{"formula": "aqueous deprotonation reaction [Ru(C6H4O2)(H2O)4]⁺ → [Ru(C6H4O2)(OH)(H2O)3] + H⁺", "case": "ligand, in any protonation state: catecholate", "xc": "LC-ωPBE-D3(BJ)/SMD//B3LYP-D4 with no outer waters and a literature proton hydration energy", "remark": "the same calculation in ωB97M-V/SMD missed its lab check; the method's mean absolute error on like measurements is 4.1 log units", "acid dissociation constant (pKa) at 25 °C": 3.1}
{"formula": "the aqueous oxidation of the Si-H bond of SiH(SiH3)2-H (a cluster model of silicon) by HO2⁻", "case": "1 further explicit water, etchant at 1 mol/L, multistep oxidation", "xc": "r2SCAN-D4/SMD//B3LYP-D4", "remark": "this method missed its lab check; with so few waters the separated reactants lie too high, so the etchant seems too reactive", "Gibbs energy of activation at 25 °C taken as the largest increase from the reactants or any preceding minimum [kJ/mol]": 24.2, "log10 k (Eyring, per bond, k in s⁻¹, 25 °C, 1 M etchant)": 8.6}
{"formula": "anatase TiO2(001) ALD starting surface with 4.7 terminal hydroxyls (OH) per nm²", "case": "reaction O-H* + InMe3 → O-InMe2* + CH4 (first ligand exchange), slab model with a 1.28 nm² lateral cell", "xc": "RPBE//r2SCAN+rVV10", "remark": "r2SCAN+rVV10 missed its lab check on barriers; other bonds change too", "ΔE‡_rev (adsorbed products) [eV]": 1.52}
{"formula": "amorphous phosphosilicate with a 1:8 phosphorus-to-silicon atom ratio (represented by Si32P4O74)", "case": "reaction Si-O + H2 → Si-H + H-O of one molecule with one Si-O bond, reacted configuration for one typical 1.62 Å bond, starting first shell of attacked Si: 4 O, of departing O: 2 Si, starting angle at O 137°", "xc": "r2SCAN+rVV10", "remark": "the glass is a bond-switching model", "distance of the departing oxygen atom from the attacked silicon atom [Å]": 3.23, "d(Si–H) between the attacked atom and the attacking atom from the molecule [Å]": 1.44, "H(attacking)–H(transferred) distance [Å]": 2.53, "distance d(O–H) between the leaving and transferred atoms [Å]": 0.99}
{"formula": "RuSi", "sg": "No. 221", "case": "point defect C_i, energetically preferred site, surrounded by 2 Si and 4 Ru, C chemical potential from diamond", "xc": "DFT (r2SCAN)", "remark": "not checked against measurements", "solution energy without ZPE correction [eV]": 3.53}
{"formula": "CH3NCH2 adsorbed on Cu(111)", "xc": "detailed balance with unit sticking on r2SCAN+rVV10//rev-vdW-DF2", "remark": "the same calculation in rev-vdW-DF2 missed its lab check on binding energies", "log10 k_des (s⁻¹) at 200 °C": 6.8, "log10 k_des (s⁻¹) at 300 °C": 8.4, "log10 k_des (s⁻¹) at 400 °C": 9.5}
{"formula": "clean W-terminated WC(0001) surface with an adsorbed Cu_6 cluster", "case": "adsorbed without reacting with the surface", "xc": "r2SCAN+rVV10", "remark": "this method missed its lab check; a larger cell may hold a lower, longer shape", "energy of the heaped or upright form less the flat-lying form [eV]": 0.80}
{"formula": "silanol-terminated SiO2(101) in the α-cristobalite structure, αOH = 4.9 OH/nm² (single silanols only)", "case": "reaction O-H* + NiCp2 → O-Ni(C5H5)* + CpH (first ligand exchange), slab model with a 1.63 nm² lateral cell", "xc": "HSE06-D3(BJ)//r2SCAN+rVV10", "remark": "not checked against measurements", "binding energy before reaction (negative if bound) [eV]": -0.71, "reaction energy ΔE, separated reactants → separated products [eV]": 0.42, "reaction energy at the most stable site found, from separated reactants to separated products [eV]": 0.24, "reaction energy from separated reactants to adsorbed products, before desorption [eV]": -0.25, "energy required to desorb the gaseous product [eV]": 0.68}
{"formula": "β-phase Si3N4(0001) with 6.0 OH and 6.0 NH per square nanometre and SF6 adsorbed on it", "case": "associative (non-dissociative) adsorption at 0.67 nm⁻²", "xc": "ωB97M-V//r2SCAN+rVV10", "remark": "not checked against measurements; the surface is metastable, as it has a lower form", "adsorption energy, negative when adsorption is favourable [eV]": -0.29}
{"formula": "OSG network (SiCOH) of composition Si30C10O55H30 with a third as many CH3 groups as silicon atoms", "case": "one H2O molecule, lowest-energy interstitial site of one cell, centre 2.59 Å from the nearest pristine host atom, shortest contact with the host H···O 2.01 Å", "xc": "r2SCAN on r2SCAN+rVV10 geometries", "remark": "not checked against measurements; the glass is a bond-switching model", "incorporation energy relative to the isolated gas species (negative if bound) [eV]": -0.41}
{"formula": "B–Pt pair (neutral atoms, isolated)", "case": "lowest electronic state found, relative to the separated-atom limit", "xc": "scalar-relativistic r2SCAN", "remark": "not checked against measurements; lacks spin-orbit coupling, which matters here", "interaction energy ΔE_int at 0.8 Å [eV]": 116.2, "interaction energy ΔE_int at 0.9 Å [eV]": 65.84, "interaction energy ΔE_int at 1 Å [eV]": 36.38, "interaction energy ΔE_int at 1.1 Å [eV]": 18.84, "interaction energy ΔE_int at 1.2 Å [eV]": 8.215, "interaction energy ΔE_int at 1.3 Å [eV]": 1.745}
{"formula": "the gas-phase dissociative ionization e⁻ + SnMe3 → SnMe2 + CH3⁺ + 2 e⁻", "xc": "r2SCAN-D4//ωB97X-D3(BJ)", "remark": "not checked against measurements", "reaction threshold energy from thermochemistry at 0 K [eV]": 11.76}
{"formula": "La2H5", "sg": "I41/amd", "case": "r2SCAN structure", "xc": "DFT-PBEsol", "ballistic conductance per unit area across the (001) plane [×10¹⁵ S/m²]": 0.236, "ballistic conductance per unit area across the (100) plane [×10¹⁵ S/m²]": 0.171, "ballistic conductance per unit area across the (110) plane [×10¹⁵ S/m²]": 0.162, "ballistic conductance per unit area across the (101) plane [×10¹⁵ S/m²]": 0.197, "ballistic conductance per unit area across the (111) plane [×10¹⁵ S/m²]": 0.183}
{"formula": "a-InGaZnO4 cooled at a rate of 270 × 10¹² K/s", "case": "In atom (bonded to 5 O at 2.05 to 2.39 Å), quenched structure 5, no defects", "xc": "r2SCAN with semicore states", "remark": "such values missed their lab check, which had only other elements; a learned potential made the glass", "QCC C_Q for In-115 [MHz]": 387}
{"formula": "isolated Cu adatom on one Au layer pseudomorphic with Ru(0001)", "xc": "DFT-PBEsol", "remark": "not checked against measurements; the added element's arrangement is assumed", "Ed (hopping, easiest direction) [eV]": 0.104}
{"formula": "(010)-oriented β-Ga2O3 with a hydroxylated surface (terminal OH: 5.8 × 10¹⁴ cm⁻², bridging OH: 5.8 × 10¹⁴ cm⁻²)", "case": "C atom (in C2H5S; bonded to 2 H, C and S) of the adsorbed product of the step OH* + EtSH → SEt* + H2O, surface coverage 0.73 nm⁻²", "xc": "PBEsol ΔSCF on r2SCAN+rVV10 geometries", "remark": "its lab check passed, but had no case like this; the product may have lower forms", "carbon 1s ionisation energy referred to the adsorbate-free surface's vacuum level after calibration against a single measured line [eV]": 290.15}
{"formula": "splitting of adsorbed MoI into molybdenum and iodine adatoms on the (110) face of molybdenum already covered with 14.3 silicon atoms per square nanometer", "case": "slab area 1.12 × 10⁻¹⁴ cm² per cell", "xc": "r2SCAN+rVV10//rev-vdW-DF2", "remark": "the same calculation in rev-vdW-DF2 missed its lab check on clean surfaces' barriers; the surface itself rearranges; the layer rearranges into a higher form than its reference, and a lower one may exist", "reverse activation barrier from the separately adsorbed products [eV]": 0.00, "ΔΔE_TS (covered − clean, each vs. gas phase) [eV]": 0.10}
{"formula": "CoSi2(111) without adsorbates, its outer trilayer consisting of one Co plane between two Si planes", "case": "O atom (bonded to H and C, and to Si of the surface) of intact adsorbed iPrOH, surface coverage 0.91 nm⁻²", "xc": "r2SCAN+rVV10", "d(O–H) [Å]": 0.97, "d(O–C) [Å]": 1.50, "adsorbate–surface O–Si bond length [Å]": 1.86, "vertical distance above the highest heavy atom of the adsorbate-free surface [Å]": 1.7}
{"formula": "SiN:H (Si-rich, amorphous, H content 13 at.%, model Si52N56H16)", "case": "reaction Si-N + H2 → Si-H + H-N of one molecule with one Si-N bond, attack on Si bonded to 4 N, cleaving one typical 1.71 Å bond to N that links 3 Si, at 105° and 117° to that bond", "xc": "r2SCAN+rVV10", "remark": "the glass is a bond-switching model; other bonds change too; the attacked bond doesn't fully break", "zero-point vibrational energy (ZPVE) correction to the saddle-point energy relative to the free molecule and the gas-free glass [eV]": 0.14}
{"formula": "gaseous Rh(Me-amd)(cod)", "case": "name: (1,5-cyclooctadiene)(N,N'-dimethylacetamidinato)rhodium", "xc": "B2GP-PLYP-D3(BJ)//ωB97X-D3(BJ)", "remark": "not checked against measurements; the ion is at best metastable", "electron affinity (adiabatic) [eV]": -0.33, "E(neutral) − E(anion) at the anion's equilibrium geometry [eV]": 0.57}
{"formula": "a-InGaZnO (In:Ga:Zn = 2:2:1)", "case": "O atom (bonded to 2 In and 1 Ga at 1.87 to 2.09 Å), quenched structure 6, no defects", "xc": "DFT (r2SCAN)", "remark": "such values missed their lab check; a learned potential made the glass", "NQCC C_Q for ¹⁷O [MHz]": 3.77, "ηQ": 0.54}
{"formula": "gas-phase dissociation TaCl5(NCMe)⁺ → TaCl5 + MeCN⁺", "case": "NCMe: acetonitrile", "xc": "ωB97M-V//ωB97X-D3(BJ)", "remark": "not checked against measurements", "ΔE of dissociation at 0 K [eV]": 3.33}
{"formula": "first intermediate in the aqueous cleavage of the Si-N bond of Si(SiH3)(NH2)2-NHSiH3 (a cluster model of silicon-rich nitride) by HF", "case": "3 further explicit waters, etchant at 1 mol/L, associative path; at this point: adduct", "xc": "B3LYP-D4/C-PCM", "length of the Si–N bond to the leaving group [Å]": 1.737, "interatomic distance between Si and F in the new bond [Å]": 1.759, "∠(new ligand–central atom–leaving group) [°]": 90}
{"formula": "pristine W(110)", "case": "MoCl5 adsorbed on a full inhibitor layer of trichloro(propyl)silane (bound by Si(nPr)Cl3 → SiC3H7* + 3 Cl*; 1.3 per nm²), 1.48 nm² of surface per supercell", "xc": "rev-vdW-DF2//r2SCAN+rVV10", "remark": "not checked against measurements; the inhibitors move aside, over an unknown barrier", "ΔE_ads for the molecularly adsorbed state (negative = stable) [eV]": -2.87}